## trigonal LiAgPdBr6 (space group P-31c)
r2SCAN+rVV10 results
zz component of the Li electric-field-gradient tensor in its principal axis system: 0.01 ×10²¹ V/m²
EFG asymmetry parameter η at the Li site: 0.00
unsigned quadrupole coupling constant (QCC) of Li: 0.0099 MHz
highest zero-field quadrupole resonance frequency of the Li nuclei: 0.005 MHz
zz component of the Ag electric-field-gradient tensor in its principal axis system: -2.02 ×10²¹ V/m²
EFG asymmetry parameter η at the Ag site: 0.00

## C16H10BrNO3 (space group P-1)
r2SCAN+rVV10 results
zz component of the N electric-field-gradient tensor in its principal axis system: -6.78 ×10²¹ V/m²
EFG asymmetry parameter η at the N site: 0.36
unsigned quadrupole coupling constant (QCC) of N: 3.35 MHz
highest zero-field quadrupole resonance frequency of the N nuclei: 2.81 MHz
zz component of the Br electric-field-gradient tensor in its principal axis system: 71.4 ×10²¹ V/m²
EFG asymmetry parameter η at the Br site: 0.08

## rhombohedral MnCo3Si4 (space group R3)
r2SCAN results
zz component of the Mn electric-field-gradient tensor in its principal axis system: 0.99 ×10²¹ V/m²
EFG asymmetry parameter η at the Mn site: 0.00
unsigned quadrupole coupling constant (QCC) of Mn: 7.92 MHz
highest zero-field quadrupole resonance frequency of the Mn nuclei: 2.38 MHz
zz component of the Co electric-field-gradient tensor in its principal axis system: 4.56 ×10²¹ V/m²
EFG asymmetry parameter η at the Co site: 0.19

## tetragonal La2CuZn3Ge4 (space group P-4m2)
r2SCAN results
zz component of the La electric-field-gradient tensor in its principal axis system: 3.43 ×10²¹ V/m²
EFG asymmetry parameter η at the La site: 0.54
unsigned quadrupole coupling constant (QCC) of La: 17.1 MHz
highest zero-field quadrupole resonance frequency of the La nuclei: 3.55 MHz
zz component of the Cu electric-field-gradient tensor in its principal axis system: -1.78 ×10²¹ V/m²
EFG asymmetry parameter η at the Cu site: 0.00